Simulation summary

MoO2Cl2 adsorbed on a full inhibitor layer of bis(dimethylamino)dimethylsilane (bound by SiMe2(NMe2)2 + H* → SiC4H12N* + C2H7N; 1.8 per nm²) on amorphous Al2O3 film surface with an areal OH density of 7.2/nm² (1.11 nm² cell) was studied in transition-state theory on rev-vdW-DF2//r2SCAN+rVV10 (remark: not checked against measurements; one patch of a glass that a learned potential made; the slab has a lower form; with estimated vibrations), where its Arrhenius activation energy of molecular desorption at 400 °C equals 1.19 eV, its lg(k_des/s⁻¹), molecular desorption, T = 250 °C equals 6.3, its lg(k_des/s⁻¹), molecular desorption, T = 400 °C equals 8.9 and its lg(k_des/s⁻¹), molecular desorption, T = 550 °C equals 10.5.

Pentakis(dimethylamido)tantalum adsorbed on a full inhibitor layer of butanethiol (bound by BuSH → C4H9* + S* + ½ H2; 2.7 per nm²) on bare W(110) (1.48 nm² cell) was studied in transition-state theory on r2SCAN+rVV10 (remark: not checked against measurements; with estimated vibrations), where its Arrhenius activation energy of molecular desorption at 250 °C equals 0.84 eV, its log10 of the pre-exponential for desorption of the adsorbed molecule without reaction, in s⁻¹, at 250 °C equals 19.6, its lg(k_des/s⁻¹), molecular desorption, T = 150 °C equals 9.6, its lg(k_des/s⁻¹), molecular desorption, T = 250 °C equals 11.5 and its lg(k_des/s⁻¹), molecular desorption, T = 350 °C equals 12.8.

Within transition-state theory on r2SCAN+rVV10, HfCl4 adsorbed on a full inhibitor layer of butylamine (bound by BuNH2 + OH* → C4H10N* + H2O; 4.2 per nm²), less one molecule per cell, on amorphous HfO2 film surface with an areal OH density of 6.7/nm² (1.19 nm² cell) (remark: not checked against measurements; one patch of a glass that a learned potential made; with estimated vibrations) is found to have an Arrhenius activation energy of molecular desorption at 250 °C of 1.98 eV, a log10 of the pre-exponential for desorption of the adsorbed molecule without reaction, in s⁻¹, at 250 °C of 17.2, a lg(k_des/s⁻¹), molecular desorption, T = 150 °C of -6.5, a lg(k_des/s⁻¹), molecular desorption, T = 250 °C of -1.9 and a lg(k_des/s⁻¹), molecular desorption, T = 350 °C of 1.1.

Bis(ethylcyclopentadienyl)ruthenium adsorbed on a full inhibitor layer of (dimethylamino)dimethyl(3,3,3-trifluoropropyl)silane (bound by SiMe2(C2H4CF3)(NMe2) + H* → SiC5H10F3* + C2H7N; 0.7 per nm²) on methylated amorphous SiO2 as a model for SiOCH, with 2.8 Si–CH3 nm⁻² and 1.4 OH nm⁻² (1.45 nm² cell) was studied in transition-state theory on r2SCAN+rVV10 (remark: not checked against measurements; one patch of a glass that a learned potential made; the slab may have a lower form; with estimated vibrations), where its Arrhenius activation energy of molecular desorption at 250 °C equals 0.60 eV, its log10 of the pre-exponential for desorption of the adsorbed molecule without reaction, in s⁻¹, at 250 °C equals 18.2, its lg(k_des/s⁻¹), molecular desorption, T = 150 °C equals 11.1 and its lg(k_des/s⁻¹), molecular desorption, T = 250 °C equals 12.5.